Within r2SCAN meta-GGA, SrHfTiIr2 (I-4m2) is found to have a calculated energy gap including spin-orbit interaction of 0.00 eV.